Calculated properties

1. wurtzite BP in P63mc: WC (remark: doubtful: it includes the strain energy of another functional's geometry) relative energy vs. the sphalerite-type polymorph 10.23 meV/atom
2. moissanite-6H (SiC), starting from P63mc structure 2: GFN1-xTB (tight binding) relative energy vs. the sphalerite-type polymorph 14.24 meV/atom
3. rock-salt HgS in Fm-3m: revPBE (remark: doubtful: it includes the strain energy of another functional's geometry) relative energy vs. the sphalerite-type polymorph 221.3 meV/atom
4. BN in P-6m2: GFN1-xTB (tight binding) relative energy vs. the sphalerite-type polymorph 116.3 meV/atom
5. wurtzite ZnSe in P63mc: optB88-vdW relative energy vs. the sphalerite-type polymorph 6.63 meV/atom